[ωB97M-V/SMD//B3LYP-D4] aqueous wet-etch step in which HF breaks the Si-Br bond of SiH(SiH3)2-Br (a cluster model for silicon previously etched with a halogen), microsolvated by 3 additional H2O, c(etchant) = 1 mol/L, direct path without an adduct (remark: this method missed its lab check; in ωB97M-V/SMD it lies below a neighboring minimum, so is no barrier from that side): ΔG‡ relative to separated reactants (Si–F forming, Si–Br breaking, 2 H transfers, 25 °C) = 27.0 kJ/mol